First-principles data

With r2SCAN+D3(BJ)-ATM, we obtain for Ge2SSe3 in C2 an electron band mass of 0.65 m_0.
Calculations on BaSrGe in F-43m with MS-PBEl yield an electron band mass of 1.02 m_0.
Calculations on Mg5SSe4 in Immm with PBEsol (remark: doubtful) yield an electron band mass of 0.29 m_0.
With r2SCAN, we obtain for BaPdH6 in R-3m an electron band mass of 0.40 m_0.